{"formula": "alpha-quartz silica", "case": "Cr in an interstitial position (Cr_{i}), in the lowest-energy configuration along its migration path", "xc": "HSE06", "remark": "a rival form or path lies close; the supercell may bias an open shell's anisotropy; not checked against measurements", "lowest principal value of the elastic dipole (positive if it expands the crystal) (charge 0) [eV]": -1.8, "middle principal value of the elastic dipole (positive if it expands the crystal) (charge 0) [eV]": 0.8, "highest principal value of the elastic dipole (positive if it expands the crystal) (charge 0) [eV]": 17.8}
{"formula": "SnO2:F (P42/mnm, 1.56% of O sites, [F] = 8.6×10²⁰ cm⁻³)", "case": "without spin-orbit coupling, periodic arrangement of neutral dopant atoms, undoped bulk r2SCAN cell dimensions", "xc": "HSE06 on r2SCAN geometries", "remark": "not checked against measurements", "shift of the valence band edge on doping (aligned at the host's cores) [eV]": -0.031, "spectral weight kept by the valence band edge [%]": 97, "share of the valence band edge on F [%]": 0.1, "shift of the conduction band edge on doping (aligned at the host's cores) [eV]": -0.163, "spectral weight kept by the conduction band edge [%]": 99, "share of the conduction band edge on F [%]": 0.4}
{"formula": "the aqueous cleavage of the Si-Cl bond of Si(OSiH3)2(OH)-Cl (a cluster model of SiO2 with leftover Cl) by water (helped by HF)", "case": "3 further explicit waters, etchant at 1 mol/L, associative path", "xc": "r2SCAN-D4/SMD//B3LYP-D4", "remark": "this method missed its lab check; the change with temperature is unreliable", "log10 of the Eyring rate per bond in s⁻¹ (80 °C, 1 mol/L of etchant)": 4.8}
{"formula": "GeH4 adsorption on Si(100)-2×1 with a single H on each atom of every dimer", "case": "non-dissociative adsorption, θ = 0.85 nm⁻²", "xc": "HSE06-D3//r2SCAN+rVV10", "remark": "not checked against measurements", "adsorption energy (negative if bound) [eV]": -0.30}
{"formula": "gas-phase reaction Sr(Me-amd)2 + H2O → Sr(OH)(Me-amd) + HMe-amd", "case": "Me-amd: N,N'-dimethylacetamidinato", "xc": "ωB97M-V//PBE0-D3(BJ)", "remark": "not checked against measurements; the saddle lies below the separated products; the reactants first form a complex; the barrier from the reactants' complex may be much higher", "activation enthalpy at 298 K (one step, from separated reactants) [kJ/mol]": -68.5, "Gibbs energy of activation at 298 K and 1 bar (one step, from separated reactants) [kJ/mol]": -25, "Gibbs energy of activation at 500 K and 1 bar (one step, from separated reactants) [kJ/mol]": 5, "Gibbs energy of activation at 700 K and 1 bar (one step, from separated reactants) [kJ/mol]": 35}
{"formula": "glassy AlOF", "case": "reaction Al(HCOO)3* → Al vacancy + Al(HCOO)3(g) at a top Al atom (originally bonded to 4 F and 2 O), after surface restructuring, in a cell of 1.39 nm²", "xc": "rev-vdW-DF2//r2SCAN+rVV10", "remark": "not checked against measurements; a state may be metastable; one site of one small amorphous model", "desorption energy of the etch product [eV]": 4.55}
{"formula": "one Bi atom on free-standing monolayer h-BN with a six-atom hole (one ring)", "xc": "RPBE on r2SCAN+rVV10 geometries", "remark": "the same calculation in r2SCAN+rVV10 missed its lab check", "binding energy (at its deepest site, against the free atom, positive if bound) [eV]": 3.96, "energy relative to an adatom on the pristine sheet (at its deepest site) [eV]": -4.07}
{"formula": "amorphous In-Ga-Zn oxide (In:Ga:Zn = 1:2:1)", "case": "O atom (bonded to 1 In and 2 Ga; 1.82 Å from the defect) at interstitial H (charge -1; as a hydroxyl; nearest metals Ga at 2.5 Å, Ga at 2.6 Å, Zn at 2.6 Å, In at 2.8 Å and Ga at 2.8 Å)", "xc": "HSE06 on r2SCAN geometries", "remark": "such values missed their lab check; a learned potential made the glass; it may ionize in a larger cell; metals trap two of the electrons, and in HSE06 such forms are almost never as stable as charge +1", "quadrupole coupling C_Q of ¹⁷O [MHz]": 4.19}
{"formula": "aqueous-phase oxidation of SiH2F-H at the Si-H bond by the HO2⁻ anion", "case": "extra explicit H2O: 3, etchant: 1 mol/L, reaction type: multistep oxidation", "xc": "DLPNO-CCSD(T)/CBS//B3LYP-D4 plus ωB97M-V/SMD solvation", "remark": "this method missed its lab check", "Gibbs energy of the reactant complex relative to the separated reactants (25 °C) [kJ/mol]": 30.5, "Gibbs energy of the intermediate relative to the separated reactants (adduct, 25 °C) [kJ/mol]": -30.6, "Gibbs energy of the second transition state relative to the separated reactants (H-O forms, Si-H breaks, O-O breaks and H transfer, 25 °C) [kJ/mol]": 23.3, "Gibbs energy of the product complex relative to the separated reactants (25 °C) [kJ/mol]": -473.2}
{"formula": "the gas-phase reaction Al(CH2CHCH2)(CH3)2 → AlH(CH3)2 + CH2CCH2", "xc": "optB88-vdW//PBE0-D3(BJ)", "remark": "the same calculation in ωB97M-V missed its lab check on main-group barriers; a bond opens before this saddle, over an unknown barrier", "activation enthalpy at 298 K (one step) [kJ/mol]": 159.9}
{"formula": "amorphous HfO2 with 6.7 OH per nm²", "case": "bis(dimethylamino)dimethylsilane adsorbed, 1.19 nm² cell, gas at 10 Pa", "xc": "transition-state theory on r2SCAN+rVV10", "remark": "not checked against measurements; one patch of a glass that a learned potential made", "log10 of the equilibrium fractional coverage by the intact molecule, ignoring reactions (250 °C)": -5.0}
{"formula": "atomic F adsorbed on Al-terminated θ-CuAl2(001)", "xc": "r2SCAN+rVV10//rev-vdW-DF2", "remark": "the same calculation in rev-vdW-DF2 missed its lab check on binding energies", "harmonic free energy of adsorption at 10 Pa (200 °C) [eV]": -4.47, "harmonic free energy of adsorption at 10 Pa (300 °C) [eV]": -4.27, "harmonic free energy of adsorption at 10 Pa (400 °C) [eV]": -4.07}